First-principles data

crystal  symmetry  system  theory  remark  result
CrZnSF5  P1, no. 1  neutral Va_F defect (site 8 of 10), 32-site supercell  HSE06  doubtful: a label or description may not fit the structure that was computed  theoretical largest Eg near the Fermi energy 1.866 eV; theoretical HOMO-LUMO energy gap ΔEHL 1.866 eV
HfZrMoZn  P4mm  V substituting for Zr, 1 in 8  PBEsol  -  DOS within ~0.4 eV of EF 0.826 states/eV per atom
YMnC2  P63/mmc, no. 194  (11-20) surface plane, 5.0 Å thick  HSE06  doubtful: it includes the strain energy of another functional's geometry  γ_surf 2.10 J/m^2
VWTaC3  P3m1, no. 156  Cr_V defect, 1 of 4 replaced  PBEsol+SOC  -  DOS within ~0.4 eV of EF 0.501 states/eV per atom; net spin magnetisation per cell 1.251 Bohr magnetons; highest spin moment of any atom 1.473 Bohr magnetons; maximum absolute site-resolved orbital moment m_orb 0.016 Bohr magnetons